Relaxed structures from a DFT study of Mn on Mg's site in MgZnSe2 (P-4m2)

They can include metastable forms and reference structures, such as a clean host or a free molecule. Learned potentials proposed many of the starting structures, and made any amorphous part.

A periodic cell (Mg11MnSe24Zn12, charge +3, atomic moments summing to 2.3 μB), relaxed in r2SCAN+rVV10:
48
Lattice="-4.0806 -8.1612 -5.8158 4.0806 -8.1612 5.8158 -8.1612 4.0806 5.8158" pbc="T T T"
Zn -6.238 -6.164 -2.866
Se -6.161 -4.115 -1.561
Se -2.089 -4.139 -1.554
Se -2.074 -12.193 -1.528
Se -6.096 -8.179 -1.546
Se -2.051 -8.17 -1.511
Mg -4.121 -12.195 0.008
Mg -4.089 -8.188 0.042
Mg -8.158 -4.099 0.036
Mg -4.128 -4.13 -0.007
Se -0.011 -14.438 1.423
Se 0 -1.89 1.416
Se -8.132 -6.15 1.514
Se -4.069 -6.139 1.532
Se -4.104 -2.058 1.477
Se -8.15 -2.031 1.491
Se -4.097 -10.219 1.602
Se 0.003 -10.216 1.564
Se 0.033 -6.098 1.552
Zn -2.039 -10.193 2.947
Zn -6.151 -10.049 2.886
Zn -10.076 -6.077 2.933
Zn -6.088 -6.099 2.914
Zn -2.037 -6.11 2.894
Zn -10.093 -2.103 2.92
Zn -6.123 -2.07 2.893
Zn -2.157 -2.014 2.907
Se -2.015 -4.046 4.23
Se -6.102 -8.123 4.33
Se -1.959 -8.138 4.277
Se -6.131 -4.076 4.285
Se -6.116 -0.033 4.293
Se -6.301 -12.238 4.39
Se 2.201 -8.16 4.365
Mn 4.067 -8.165 5.808
Mg -8.169 -8.139 5.78
Mg -4.015 -8.145 5.792
Mg -8.143 -4.08 5.832
Mg -4.063 -4.063 5.758
Mg -8.184 -0.026 5.751
Mg -4.066 -0.02 5.8
Mg 0.019 -8.133 5.873
Se -4.075 -6.09 7.33
Se -0.051 -6.073 7.359
Se -4.068 -2.057 7.351
Zn -6.088 -6.261 8.649
Zn -2.092 -6.241 8.699
Zn -6.082 -1.909 8.672

A periodic cell (Mg11MnSe24Zn12, charge +1, atomic moments summing to 3.8 μB), relaxed in r2SCAN+rVV10:
48
Lattice="-4.0806 -8.1612 -5.8158 4.0806 -8.1612 5.8158 -8.1612 4.0806 5.8158" pbc="T T T"
Zn -6.194 -6.12 -2.857
Se -2.041 -12.223 -1.517
Se -6.122 -8.164 -1.516
Se -2.043 -8.159 -1.49
Se -6.162 -4.078 -1.517
Se -2.079 -4.082 -1.548
Mn -0.007 -16.309 -0.002
Mg -4.089 -12.22 0.001
Mg -4.095 -8.181 0.038
Mg -8.2 -4.107 0.02
Mg -4.113 -4.098 0.005
Se -0.06 -14.361 1.538
Se 0.006 -10.209 1.549
Se -8.144 -6.143 1.531
Se -4.078 -6.129 1.536
Se 0.012 -6.079 1.514
Se -8.175 -2.048 1.51
Se -4.076 -2.035 1.496
Se 0.063 -1.954 1.503
Se -4.099 -10.222 1.575
Zn -6.164 -10.192 2.915
Zn -2.039 -10.198 2.924
Zn -10.131 -6.1 2.945
Zn -6.109 -6.137 2.917
Zn -2.03 -6.111 2.89
Zn -10.179 -2.073 2.919
Zn -6.123 -2.068 2.886
Zn -2.059 -1.999 2.887
Se -2.007 -4.05 4.24
Se -6.204 -12.312 4.3
Se -6.113 -8.181 4.31
Se -1.988 -8.146 4.275
Se 2.117 -8.116 4.28
Se -6.121 -4.091 4.278
Se -6.124 -0.027 4.266
Mg -8.157 -8.175 5.815
Mg -4.041 -8.174 5.792
Mg 0.037 -8.142 5.818
Mg -8.14 -4.073 5.826
Mg -4.058 -4.067 5.765
Mg -8.17 0.025 5.763
Mg -4.095 -0.006 5.807
Se -4.074 -6.115 7.294
Se -0.013 -6.104 7.335
Se -4.081 -2.047 7.325
Zn -2.058 -6.189 8.675
Zn -6.08 -6.141 8.688
Zn -6.112 -1.974 8.684

A periodic cell (Mg11MnSe24Zn12, charge -1, atomic moments summing to 3.9 μB), relaxed in r2SCAN+rVV10 with forces of up to 0.10 eV/Å left:
48
Lattice="-4.0806 -8.1612 -5.8158 4.0806 -8.1612 5.8158 -8.1612 4.0806 5.8158" pbc="T T T"
Zn -2.055 -10.201 -2.896
Zn -6.098 -6.121 -2.911
Zn -2.049 -6.111 -2.898
Se -2.042 -12.258 -1.532
Se -6.119 -8.162 -1.518
Se -2.044 -8.156 -1.519
Se -6.127 -4.076 -1.522
Se -2.057 -4.062 -1.524
Mg -4.07 -12.247 -0.003
Mg -4.079 -8.166 0.001
Mg -0.006 -8.164 -0.006
Mg -8.179 -4.081 -0.003
Mg -4.089 -4.077 0.004
Mg -0.014 -4.059 -0.007
Se 0.009 -14.3 1.514
Se -4.073 -10.208 1.523
Se -0.008 -10.21 1.505
Se -8.167 -6.121 1.523
Se -4.083 -6.123 1.523
Se -0.008 -6.116 1.504
Se -8.163 -2.039 1.519
Se -4.079 -2.037 1.528
Se 0.004 -2.017 1.509
Zn -6.12 -10.22 2.9
Zn -2.031 -10.203 2.902
Zn -6.124 -6.126 2.904
Zn -2.033 -6.126 2.902
Zn -6.125 -2.04 2.903
Zn -2.021 -2.037 2.902
Se -6.145 -12.243 4.301
Se -6.115 -8.169 4.288
Se -2.018 -8.163 4.29
Se 2.048 -8.164 4.28
Se -6.12 -4.083 4.291
Se -2.026 -4.086 4.284
Se -6.127 0.001 4.291
Mg -8.164 -8.184 5.807
Mg -4.066 -8.166 5.804
Mg 0.026 -8.155 5.82
Mn 4.059 -8.157 5.807
Mg -4.068 -4.083 5.803
Mg -4.084 0.003 5.813
Se -4.076 -6.123 7.32
Se 0.009 -6.116 7.346
Se -4.078 -2.044 7.324
Zn -6.122 -6.113 8.708
Zn -2.043 -6.111 8.719
Zn -6.122 -2.051 8.712

A periodic cell (Mg11MnSe24Zn12, charge -3), relaxed in r2SCAN+rVV10 with forces of up to 0.17 eV/Å left:
48
Lattice="-4.0806 -8.1612 -5.8158 4.0806 -8.1612 5.8158 -8.1612 4.0806 5.8158" pbc="T T T"
Zn -5.964 -6.12 -2.96
Zn -2.168 -10.214 -2.941
Zn -2.141 -6.111 -2.927
Se -2.043 -12.294 -1.544
Se -6.11 -8.161 -1.511
Se -2.031 -8.162 -1.514
Se -6.099 -4.061 -1.502
Se -2.055 -4.037 -1.521
Mg -0.027 -12.371 0.03
Mg -8.158 -8.155 -0.001
Mg -4.07 -8.186 -0.009
Mg -0.008 -8.168 0.016
Mg -8.155 -4.068 0.017
Mg -4.072 -4.045 0.02
Mg -0.028 -3.946 0.027
Se 0.013 -1.76 1.344
Se 0.048 -14.545 1.358
Se -4.082 -10.229 1.523
Se -0.018 -10.242 1.502
Se -8.183 -6.12 1.53
Se -4.09 -6.128 1.516
Se -0.024 -6.081 1.491
Se -8.174 -2.034 1.545
Se -4.072 -2.021 1.556
Zn -6.145 -10.288 2.921
Zn -2.04 -10.209 2.907
Zn 2.028 -10.115 2.936
Zn 2.025 -6.218 2.93
Zn -6.145 -6.135 2.903
Zn -2.038 -6.133 2.909
Zn -6.127 -2.013 2.914
Zn -1.904 -2.025 2.853
Se -6.139 -8.181 4.292
Se -2.048 -8.163 4.3
Se -6.116 -4.082 4.301
Se -2.012 -4.105 4.288
Se -6.137 0.028 4.306
Se -6.15 -12.232 4.411
Se 2.068 -8.161 4.406
Mg -4.095 -8.167 5.822
Mg 0.012 -8.144 5.847
Mg -4.051 -4.101 5.807
Mg 0.027 -4.124 5.821
Se -4.087 -6.121 7.331
Se -4.101 -2.057 7.314
Se 0.039 -6.12 7.379
Zn -2.034 -6.033 8.737
Mn -4.08 -4.072 11.43

A periodic cell (Mg11MnSe24Zn12, charge -3, atomic moments summing to 3.9 μB), relaxed in r2SCAN+rVV10 with forces of up to 0.11 eV/Å left:
48
Lattice="-4.0806 -8.1612 -5.8158 4.0806 -8.1612 5.8158 -8.1612 4.0806 5.8158" pbc="T T T"
Zn -2.079 -10.203 -2.922
Zn -6.073 -6.103 -2.885
Zn -2.073 -6.106 -2.914
Se -2.047 -12.263 -1.537
Se -6.114 -8.157 -1.504
Se -2.046 -8.157 -1.527
Se -6.118 -4.052 -1.49
Se -2.056 -4.056 -1.519
Mg -0.01 -12.283 -0.006
Mg -4.072 -8.167 -0.002
Mg -0.011 -8.164 -0.013
Mg -8.173 -4.074 0.016
Mg -4.077 -4.067 0.016
Mg -0.013 -4.036 -0.001
Se -0.002 -14.332 1.484
Se -4.072 -10.209 1.509
Se -0.015 -10.211 1.489
Se -8.172 -6.125 1.517
Se -4.077 -6.126 1.516
Se -0.023 -6.113 1.485
Se -8.17 -2.031 1.522
Se -4.06 -2.034 1.535
Se -0.007 -1.975 1.474
Zn -6.127 -10.227 2.907
Zn -2.037 -10.201 2.913
Zn -6.126 -6.126 2.913
Zn -2.036 -6.14 2.918
Zn -1.985 -2.051 2.935
Zn -6.117 -2.031 2.912
Se -6.095 -12.246 4.301
Se -6.124 -8.167 4.297
Se -2.023 -8.168 4.313
Se 2.033 -8.162 4.273
Se -6.127 -4.08 4.297
Se -2.033 -4.118 4.315
Se -6.129 0.004 4.303
Mg -4.082 -8.164 5.81
Mg 0.032 -8.16 5.832
Mg -4.086 -4.093 5.806
Mg 0.015 -4.096 5.817
Mg -4.083 0.003 5.809
Se -4.086 -6.124 7.32
Se 0.026 -6.12 7.342
Se -4.093 -2.048 7.305
Zn -6.131 -6.107 8.705
Zn -2.031 -6.107 8.725
Zn -6.134 -2.06 8.697
Mn -4.064 -4.075 11.546

A periodic cell (Mg11MnSe24Zn12, charge -2, atomic moments summing to 3.4 μB), relaxed in r2SCAN+rVV10 with forces of up to 0.12 eV/Å left:
48
Lattice="-4.0806 -8.1612 -5.8158 4.0806 -8.1612 5.8158 -8.1612 4.0806 5.8158" pbc="T T T"
Zn -2.071 -10.196 -2.91
Zn -6.081 -6.108 -2.9
Zn -2.073 -6.104 -2.912
Se -2.047 -12.256 -1.533
Se -6.118 -8.153 -1.515
Se -2.048 -8.149 -1.526
Se -6.121 -4.061 -1.507
Se -2.058 -4.055 -1.524
Mg -0.004 -12.276 -0.007
Mg -4.08 -8.166 -0.003
Mg -0.009 -8.161 -0.013
Mg -8.17 -4.079 0.011
Mg -4.085 -4.069 0.01
Mg -0.012 -4.042 -0.003
Se 0.002 -14.331 1.482
Se -4.069 -10.208 1.517
Se -0.005 -10.208 1.496
Se -8.169 -6.125 1.524
Se -4.079 -6.124 1.522
Se -0.013 -6.114 1.497
Se -8.171 -2.033 1.521
Se -4.069 -2.035 1.535
Se -0.001 -1.987 1.488
Zn -6.123 -10.228 2.911
Zn -2.029 -10.203 2.91
Zn -6.124 -6.126 2.913
Zn -2.034 -6.136 2.917
Zn -6.122 -2.034 2.904
Zn -1.994 -2.049 2.933
Se -6.101 -12.25 4.301
Se -6.118 -8.165 4.29
Se -2.023 -8.167 4.298
Se 2.035 -8.159 4.279
Se -6.126 -4.078 4.289
Se -2.037 -4.115 4.306
Se -6.129 0 4.294
Mg -4.074 -8.164 5.805
Mg 0.023 -8.16 5.828
Mg -4.084 -4.091 5.806
Mg 0.008 -4.092 5.816
Mg -4.08 0.001 5.807
Se -4.087 -6.125 7.324
Se 0.015 -6.119 7.346
Se -4.09 -2.046 7.314
Zn -6.124 -6.101 8.714
Zn -2.039 -6.109 8.725
Zn -6.125 -2.052 8.712
Mn -4.067 -4.095 11.562

A periodic cell (Mg11MnSe24Zn12, charge -2, atomic moments summing to 4.5 μB), relaxed in r2SCAN+rVV10:
48
Lattice="-4.0806 -8.1612 -5.8158 4.0806 -8.1612 5.8158 -8.1612 4.0806 5.8158" pbc="T T T"
Zn -2.059 -10.199 -2.899
Zn -6.095 -6.121 -2.906
Zn -2.056 -6.108 -2.901
Se -2.041 -12.257 -1.528
Se -6.12 -8.162 -1.508
Se -2.043 -8.154 -1.514
Se -6.126 -4.075 -1.512
Se -2.054 -4.059 -1.52
Mg -4.069 -12.249 -0.001
Mg -4.076 -8.164 0.002
Mg -0.004 -8.162 -0.005
Mg -8.183 -4.08 -0.004
Mg -4.085 -4.075 0.005
Mg -0.011 -4.054 -0.006
Se 0.005 -14.306 1.505
Se -4.072 -10.207 1.514
Se -0.008 -10.212 1.497
Se -8.171 -6.118 1.519
Se -4.081 -6.122 1.518
Se -0.007 -6.112 1.499
Se -8.169 -2.04 1.515
Se -4.074 -2.038 1.525
Se 0.002 -2.013 1.504
Zn -6.119 -10.219 2.901
Zn -2.032 -10.204 2.903
Zn -6.125 -6.124 2.906
Zn -2.033 -6.128 2.905
Zn -6.125 -2.04 2.904
Zn -2.016 -2.038 2.909
Se -6.143 -12.244 4.298
Se -6.116 -8.169 4.292
Se -2.02 -8.166 4.3
Se 2.045 -8.163 4.277
Se -6.121 -4.083 4.298
Se -2.028 -4.088 4.295
Se -6.127 0.002 4.296
Mg -8.162 -8.19 5.807
Mg -4.072 -8.168 5.806
Mg 0.03 -8.159 5.821
Mn 4.059 -8.161 5.794
Mg -4.074 -4.084 5.807
Mg -4.088 0.006 5.814
Se -4.075 -6.125 7.316
Se 0.014 -6.12 7.34
Se -4.078 -2.042 7.317
Zn -6.123 -6.112 8.704
Zn -2.039 -6.113 8.72
Zn -6.121 -2.049 8.708

A periodic cell (Mg11MnSe24Zn12, atomic moments summing to 4.5 μB), relaxed in r2SCAN+rVV10:
48
Lattice="-4.0806 -8.1612 -5.8158 4.0806 -8.1612 5.8158 -8.1612 4.0806 5.8158" pbc="T T T"
Zn -6.125 -6.12 -2.906
Se -2.04 -12.238 -1.529
Se -6.123 -8.161 -1.526
Se -2.041 -8.161 -1.521
Se -6.13 -4.08 -1.529
Se -2.051 -4.08 -1.528
Mg -4.084 -8.165 0.003
Mg -8.174 -4.088 -0.003
Mg -4.092 -4.085 -0.002
Se 0.001 -14.285 1.528
Se -4.079 -10.205 1.529
Se -0.001 -10.201 1.523
Se -8.16 -6.127 1.523
Se -4.077 -6.123 1.525
Se 0.004 -6.114 1.52
Se -8.161 -2.045 1.518
Se -4.082 -2.041 1.517
Se 0.001 -2.028 1.52
Zn -6.12 -10.203 2.907
Zn -2.037 -10.203 2.905
Zn -10.195 -6.115 2.908
Zn -6.117 -6.128 2.904
Zn -2.033 -6.121 2.9
Zn -10.193 -2.04 2.912
Zn -6.121 -2.048 2.898
Zn -2.044 -2.032 2.898
Se -6.138 -12.247 4.287
Se -6.114 -8.164 4.289
Se -2.025 -8.16 4.282
Se 2.049 -8.161 4.283
Se -6.12 -4.085 4.283
Se -2.033 -4.076 4.276
Se -6.126 -0.006 4.28
Mg -8.157 -8.163 5.812
Mg -4.067 -8.167 5.806
Mg 0.011 -8.158 5.816
Mn 4.074 -8.155 5.816
Mg -8.157 -4.078 5.814
Mg -4.075 -4.081 5.802
Mg 0.001 -4.077 5.811
Mg -8.165 0.009 5.806
Mg -4.087 -0.004 5.81
Se -4.082 -6.124 7.329
Se 0 -6.115 7.339
Se -4.078 -2.044 7.336
Zn -6.121 -6.125 8.715
Zn -2.045 -6.129 8.712
Zn -6.119 -2.034 8.717

A periodic cell (Mg11MnSe24Zn12, charge +2, atomic moments summing to 3 μB), relaxed in r2SCAN+rVV10 with forces of up to 0.11 eV/Å left:
48
Lattice="-4.0806 -8.1612 -5.8158 4.0806 -8.1612 5.8158 -8.1612 4.0806 5.8158" pbc="T T T"
Zn -6.202 -6.158 -2.846
Se -2.056 -12.223 -1.521
Se -6.12 -8.174 -1.503
Se -2.042 -8.167 -1.471
Se -6.184 -4.103 -1.53
Se -2.092 -4.106 -1.54
Mg -4.103 -12.207 0.007
Mg -8.22 -4.094 0.028
Mg -4.137 -4.114 0.005
Mg -4.095 -8.18 0.052
Se -0.009 -14.427 1.517
Se 0.002 -10.234 1.549
Se -8.164 -6.133 1.528
Se -4.079 -6.131 1.545
Se 0.032 -6.083 1.533
Se -8.17 -2.032 1.501
Se -4.089 -2.046 1.495
Se 0 -1.898 1.501
Se -4.081 -10.219 1.587
Zn -2.029 -10.206 2.943
Zn -6.154 -10.108 2.866
Zn -6.111 -6.111 2.915
Zn -2.027 -6.113 2.888
Zn -6.128 -2.057 2.888
Zn -2.125 -2.011 2.933
Zn -10.122 -6.079 2.96
Zn -10.123 -2.091 2.952
Se -2.012 -4.061 4.243
Se -6.284 -12.25 4.287
Se -6.098 -8.154 4.308
Se 2.198 -8.167 4.283
Se -1.937 -8.147 4.269
Se -6.132 -4.073 4.274
Se -6.136 -0.006 4.27
Mg -8.15 -8.184 5.792
Mg -4.006 -8.168 5.771
Mg 0.063 -8.144 5.849
Mg -8.131 -4.082 5.838
Mg -4.068 -4.064 5.752
Mg -8.182 0.024 5.766
Mg -4.103 0.01 5.801
Se -4.078 -6.113 7.28
Se -0.011 -6.09 7.346
Se -4.071 -2.04 7.309
Zn -6.083 -6.218 8.649
Zn -2.084 -6.203 8.656
Zn -6.075 -1.95 8.668
Mn -4.082 -4.078 11.625

A periodic cell (Mg23MnSe48Zn24, charge +1, atomic moments summing to 3.8 μB), relaxed in r2SCAN+rVV10:
96
Lattice="0 8.1612 11.6317 8.1612 -12.2419 0 8.1612 12.2419 0" pbc="T T T"
Mg 8.158 -4.097 0
Mn 16.316 0 0.002
Mg 4.077 4.082 0
Se 8.141 -10.289 1.541
Se 8.157 -6.165 1.517
Se 4.085 -2.041 1.525
Se 8.165 -2.046 1.517
Se 12.251 -2.03 1.509
Se 4.067 2.037 1.518
Se 12.232 2.046 1.521
Se 8.155 2.062 1.516
Se 4.079 6.127 1.516
Se 12.241 6.124 1.524
Se 8.162 6.18 1.514
Se 8.174 10.289 1.539
Zn 6.117 -6.119 2.899
Zn 10.202 -6.12 2.889
Zn 6.132 -2.036 2.905
Zn 10.205 -2.029 2.889
Zn 2.06 2.016 2.92
Zn 6.117 2.049 2.894
Zn 10.189 2.049 2.904
Zn 14.23 2.027 2.933
Zn 6.118 6.137 2.888
Zn 10.202 6.129 2.895
Zn 6.093 10.232 2.91
Zn 10.244 10.218 2.931
Se 6.122 -4.081 4.28
Se 10.212 -4.077 4.266
Se 2.039 0 4.315
Se 6.118 0.008 4.279
Se 10.204 0.004 4.282
Se 14.268 -0.002 4.315
Se 2.027 4.073 4.268
Se 6.115 4.097 4.271
Se 10.197 4.093 4.285
Se 14.277 4.077 4.282
Se 6.132 8.181 4.269
Se 10.194 8.171 4.282
Mg 8.17 -4.074 5.789
Mg 4.096 0.005 5.827
Mg 8.16 0.013 5.8
Mg 12.218 -0.006 5.839
Mg 4.075 4.083 5.8
Mg 8.152 4.089 5.809
Mg 12.232 4.082 5.82
Mg 16.318 4.072 5.805
Mg 4.084 8.172 5.8
Mg 8.157 8.169 5.819
Mg 12.244 8.168 5.808
Mg 8.152 12.237 5.837
Se 8.167 -6.111 7.328
Se 8.161 -2.041 7.331
Se 8.162 2.042 7.34
Se 4.082 2.052 7.34
Se 4.084 6.131 7.33
Se 8.163 6.124 7.342
Se 12.245 6.133 7.347
Se 12.237 10.198 7.348
Se 8.16 14.29 7.345
Se 12.238 2.044 7.353
Se 4.068 10.188 7.361
Se 8.151 10.199 7.356
Zn 6.123 -2.019 8.698
Zn 10.181 -2.033 8.719
Zn 6.122 2.05 8.715
Zn 10.196 2.04 8.726
Zn 2.044 6.108 8.697
Zn 6.123 6.124 8.721
Zn 10.199 6.121 8.729
Zn 14.295 6.12 8.697
Zn 6.112 10.201 8.742
Zn 10.194 10.201 8.732
Zn 6.12 14.286 8.72
Zn 10.203 14.281 8.716
Se 6.11 -0.004 10.098
Se 10.194 -0.014 10.111
Se 2.051 4.093 10.097
Se 6.124 4.082 10.101
Se 10.199 4.076 10.107
Se 14.283 4.104 10.099
Se 1.984 8.152 10.127
Se 6.106 8.159 10.113
Se 10.207 8.16 10.11
Se 14.335 8.174 10.122
Se 10.196 12.249 10.102
Se 6.114 12.254 10.108
Mg 8.147 -0.045 11.613
Mg 4.088 4.08 11.628
Mg 12.239 4.086 11.623
Mg 4.06 8.155 11.63
Mg 8.157 8.167 11.629
Mg 12.255 8.175 11.622
Mg 12.231 12.25 11.628
Mg 8.156 12.274 11.627
Mg 8.168 16.378 11.599

A periodic cell (Mg23MnSe48Zn24, atomic moments summing to 4.5 μB), relaxed in r2SCAN+rVV10:
96
Lattice="0 8.1612 11.6317 8.1612 -12.2419 0 8.1612 12.2419 0" pbc="T T T"
Mg 8.161 -8.175 0.001
Mg 4.076 -4.078 -0.001
Mg 8.159 -4.08 0.003
Mg 12.241 -4.077 0
Mg 4.061 0.001 0
Mg 8.159 0.003 -0.001
Mg 12.256 0.004 0
Mn 16.32 0.005 0.006
Mg 4.08 4.081 0.001
Mg 8.161 4.088 0.001
Mg 12.243 4.082 0.001
Se 8.161 -10.226 1.518
Se 8.161 -6.127 1.524
Se 4.075 -2.037 1.526
Se 8.161 -2.038 1.528
Se 12.246 -2.036 1.525
Se 4.075 2.04 1.527
Se 8.162 2.045 1.526
Se 12.248 2.042 1.527
Se 4.079 6.123 1.526
Se 8.161 6.134 1.522
Se 12.243 6.123 1.526
Se 8.162 10.232 1.515
Zn 6.122 -6.12 2.906
Zn 10.201 -6.121 2.907
Zn 6.118 -2.039 2.905
Zn 10.204 -2.039 2.905
Zn 2.037 2.036 2.909
Zn 6.119 2.04 2.904
Zn 10.204 2.041 2.905
Zn 14.286 2.038 2.909
Zn 6.121 6.124 2.904
Zn 10.201 6.123 2.904
Zn 6.125 10.206 2.902
Zn 10.198 10.205 2.906
Se 6.12 -4.079 4.288
Se 10.201 -4.079 4.288
Se 2.039 -0.001 4.29
Se 6.12 0.001 4.289
Se 10.202 0.001 4.289
Se 14.282 0 4.29
Se 2.039 4.079 4.287
Se 6.12 4.082 4.286
Se 10.2 4.083 4.287
Se 14.282 4.081 4.288
Se 6.121 8.165 4.286
Se 10.199 8.164 4.287
Mg 8.16 -8.16 5.815
Mg 8.16 -4.078 5.816
Mg 4.08 0.001 5.818
Mg 8.161 0.003 5.817
Mg 12.241 -0.001 5.818
Mg 4.08 4.085 5.816
Mg 8.159 4.085 5.817
Mg 12.24 4.085 5.816
Mg 4.08 8.165 5.815
Mg 8.159 8.165 5.815
Mg 12.239 8.165 5.815
Mg 8.16 12.242 5.818
Se 8.161 -6.119 7.343
Se 8.162 -2.039 7.343
Se 4.081 2.043 7.343
Se 8.161 2.043 7.344
Se 12.242 2.042 7.342
Se 4.078 6.126 7.344
Se 8.161 6.126 7.345
Se 12.243 6.126 7.345
Se 4.077 10.201 7.348
Se 8.161 10.202 7.346
Se 12.245 10.203 7.347
Se 8.161 14.284 7.342
Zn 6.126 -2.044 8.727
Zn 10.197 -2.044 8.73
Zn 6.121 2.039 8.726
Zn 10.202 2.039 8.725
Zn 2.036 6.126 8.724
Zn 6.119 6.122 8.725
Zn 10.202 6.122 8.726
Zn 14.285 6.127 8.726
Zn 6.12 10.2 8.727
Zn 10.203 10.201 8.727
Zn 6.121 14.284 8.724
Zn 10.201 14.284 8.724
Se 6.122 -0.003 10.106
Se 10.2 -0.003 10.107
Se 2.037 4.086 10.104
Se 6.119 4.081 10.106
Se 10.199 4.08 10.106
Se 14.282 4.086 10.105
Se 2.009 8.162 10.119
Se 6.112 8.161 10.11
Se 10.207 8.162 10.11
Se 14.311 8.163 10.12
Se 6.121 12.243 10.105
Se 10.203 12.244 10.106
Mg 8.159 16.343 11.63

A periodic cell (Mg23MnSe48Zn24, charge +2, atomic moments summing to 3.1 μB), relaxed in r2SCAN+rVV10:
96
Lattice="0 8.1612 11.6317 8.1612 -12.2419 0 8.1612 12.2419 0" pbc="T T T"
Mg 4.085 -4.083 -0.001
Mg 8.155 -4.098 0.004
Mg 12.23 -4.078 0.002
Mg 8.161 0.01 0.001
Mg 12.26 0.004 0.023
Mg 4.086 4.09 -0.001
Mg 8.163 4.113 0.007
Mg 12.238 4.088 0.006
Se 8.145 -10.302 1.521
Se 8.16 -6.159 1.52
Se 4.068 -2.031 1.514
Se 8.156 -2.041 1.513
Se 12.234 -2.038 1.527
Se 4.083 2.041 1.522
Se 12.238 2.047 1.528
Se 8.164 2.057 1.523
Se 4.084 6.125 1.524
Se 12.238 6.125 1.526
Se 8.161 6.17 1.528
Se 8.126 10.305 1.518
Zn 6.116 -6.125 2.891
Zn 10.203 -6.118 2.887
Zn 6.127 -2.03 2.889
Zn 10.184 -2.03 2.895
Zn 2.091 2.013 2.929
Zn 14.235 2.016 2.937
Zn 6.136 2.052 2.906
Zn 10.193 2.051 2.908
Zn 6.12 6.133 2.899
Zn 10.203 6.124 2.9
Zn 6.064 10.223 2.943
Zn 10.241 10.233 2.926
Se 6.11 -4.077 4.262
Se 10.203 -4.079 4.267
Se 2.037 -0.002 4.328
Se 6.109 0.003 4.278
Se 10.201 0.006 4.281
Se 14.274 0.001 4.332
Se 2.031 4.071 4.268
Se 6.12 4.093 4.285
Se 10.202 4.095 4.295
Se 14.283 4.074 4.281
Se 6.127 8.173 4.291
Se 10.179 8.183 4.277
Mg 8.158 -4.072 5.77
Mg 4.106 -0.001 5.849
Mg 8.16 0.024 5.788
Mg 12.216 0.007 5.838
Mg 4.079 4.083 5.81
Mg 8.159 4.093 5.817
Mg 12.244 4.086 5.82
Mg 4.072 8.171 5.805
Mg 8.154 8.174 5.836
Mg 12.246 8.173 5.798
Mg 8.159 16.307 5.804
Mg 8.152 12.24 5.863
Se 8.167 -6.106 7.32
Se 8.169 -2.037 7.316
Se 4.081 2.049 7.35
Se 8.159 2.041 7.339
Se 4.082 6.133 7.34
Se 12.238 2.053 7.353
Se 8.166 6.126 7.354
Se 12.251 6.146 7.358
Se 4.084 10.199 7.351
Se 8.169 10.198 7.379
Se 12.261 10.181 7.377
Se 8.164 14.297 7.362
Zn 6.165 -1.988 8.707
Zn 10.202 -1.996 8.692
Zn 6.127 2.059 8.718
Zn 10.194 2.057 8.718
Zn 2.04 6.094 8.695
Zn 6.122 6.12 8.734
Zn 10.197 6.123 8.741
Zn 14.311 6.079 8.699
Zn 6.118 10.203 8.746
Zn 6.118 14.273 8.724
Zn 10.205 14.281 8.731
Zn 10.205 10.206 8.755
Se 6.121 0.006 10.111
Se 10.205 0.003 10.103
Se 2.045 4.097 10.108
Se 6.122 4.08 10.11
Se 10.193 4.081 10.111
Se 14.274 4.087 10.109
Se 1.96 8.175 10.114
Se 6.109 8.16 10.117
Se 10.225 8.161 10.125
Se 14.368 8.162 10.146
Se 6.125 12.249 10.116
Se 10.203 12.252 10.118
Mg 8.168 -0.034 11.614
Mn 0.021 8.161 11.627
Mg 4.067 8.168 11.628
Mg 8.163 16.361 11.609

A periodic cell (Mg11MnSe24Zn12, charge +2, net moment 3 μB), relaxed in HSE06:
48
Lattice="-4.0806 -8.1612 -5.8158 4.0806 -8.1612 5.8158 -8.1612 4.0806 5.8158" pbc="T T T"
Zn -6.203 -6.15 -2.845
Se -2.052 -12.227 -1.513
Se -6.12 -8.17 -1.498
Se -2.042 -8.163 -1.466
Se -6.187 -4.097 -1.516
Se -2.089 -4.103 -1.527
Mg -4.098 -12.213 0.007
Mg -4.092 -8.176 0.048
Mg -8.228 -4.093 0.032
Mg -4.133 -4.11 0.01
Se -0.007 -14.409 1.546
Se 0.004 -10.238 1.537
Se -8.163 -6.133 1.522
Se -4.075 -6.129 1.536
Se 0.024 -6.077 1.521
Se -8.169 -2.032 1.493
Se -4.094 -2.043 1.489
Se 0 -1.922 1.533
Se -4.079 -10.218 1.569
Zn -2.031 -10.207 2.938
Zn -6.149 -10.107 2.866
Zn -6.11 -6.108 2.911
Zn -2.029 -6.112 2.894
Zn -6.131 -2.057 2.891
Zn -2.13 -2.015 2.937
Zn -10.119 -6.08 2.962
Zn -10.12 -2.085 2.954
Se -6.269 -12.251 4.259
Se -1.94 -8.151 4.28
Se 2.187 -8.166 4.251
Se -6.103 -8.15 4.31
Se -6.132 -4.074 4.284
Se -2.014 -4.063 4.26
Se -6.136 -0.007 4.276
Mg -8.148 -8.193 5.791
Mg -4.017 -8.169 5.771
Mn 4.079 -8.159 5.815
Mg 0.072 -8.149 5.846
Mg -8.133 -4.081 5.835
Mg -4.072 -4.068 5.756
Mg -8.179 0.031 5.763
Mg -4.104 0.009 5.801
Se -4.079 -6.115 7.274
Se -0.01 -6.098 7.335
Se -4.069 -2.042 7.303
Zn -6.082 -6.222 8.649
Zn -2.082 -6.205 8.654
Zn -6.08 -1.947 8.659
